First-principles data

Q: What does HSE give for the (100) surface of Bi6ZnO8(SO4)2 in C2 (ending in O over O, from the bulk band edges)?
A: The ionization potential (IP) is 6.6 eV.

Q: What does r²SCAN give for a neutral Ta vacancy in Zn3Ta2O8 in C2/c (Ta-rich)?
A: The formation energy E$_f$ is 15.5 eV.